Simulation summary

optB88-vdW run on BaCrO4(001) (Cmcm), 7.9-Å-thick slab (remark: doubtful: it includes the strain energy of another functional's geometry) finished: surface formation energy = 0.39 J/m2
r²SCAN+SOC run on InGaSb2(110) (Pmc21), 3.9-Å-thick slab (remark: doubtful: it includes the strain energy of another functional's geometry) finished: surface formation energy = 0.38 J/m2
DFT (LDA) run on V5Cr4Ni(101) (P4/mmm), 11.3-Å-thick slab (remark: doubtful: it includes the strain energy of another functional's geometry) finished: surface formation energy = 3.51 J/m2
r²SCAN+rVV10 run on WMo2Cr (P4mm), (110) surface, 8.7 Å film finished: surface formation energy = 3.49 J/m2
DFT-r2SCAN run on CrPd2Au6(010) (C2/m), 4.0-Å-thick slab (remark: not the ground state) finished: surface formation energy = 1.33 J/m2
SevenNet-l3i5 (machine-learned potential) run on Ag3Sn4(001) (C2/m), 16.6-Å-thick slab finished: surface formation energy = 0.48 J/m2
DFT-PBEsol run on cubic Zr2C(001), 4.7-Å-thick slab finished: surface formation energy = 1.87 J/m2
SevenNet-0 (machine-learned potential) run on LaAu2Ag2(101) (I4/mmm), 11.5-Å-thick slab finished: surface formation energy = 0.83 J/m2
SG4 run on HfNbCSn (P-3m1), (11-20) surface, 4.9 Å film (remark: doubtful: it includes the strain energy of another functional's geometry) finished: surface formation energy = 2.36 J/m2
DFT-r2SCAN run on Mg3Hf2TaN6(100) (C2/m), 6.6-Å-thick slab finished: surface formation energy = 1.36 J/m2
DFT-HSE06 run on Ti2Ni (I4/mmm), (101) surface, 14.2 Å film (remark: doubtful: it includes the strain energy of another functional's geometry) finished: surface formation energy = 2.43 J/m2
PET-MAD-S 1.6 (machine-learned potential) run on CaHOAt(010) (C2/m), 6.2-Å-thick slab finished: surface formation energy = 0.39 J/m2
PBEsol+SOC run on NdP5(001) (P21/m), 10.4-Å-thick slab (remark: doubtful: the result may owe much to the strain of another method's geometry) finished: surface formation energy = 0.96 J/m2
DFT-PBEsol run on Ge2STe(100) (P21/m), 11.5-Å-thick slab (remark: doubtful: the cells may differ in a second way, such as a distortion that only some of them made, so their differences needn't come from the stated change) finished: surface formation energy = 0.16 J/m2
DFT-PBEsol run on CoPd2Al3(110) (P4/mmm), 4.1-Å-thick slab finished: surface formation energy = 1.80 J/m2
DFT-HSE06 run on Sc2PdSi2(100) (P4/mbm), 9.5-Å-thick slab (remark: doubtful: it includes the strain energy of another functional's geometry) finished: surface formation energy = 1.71 J/m2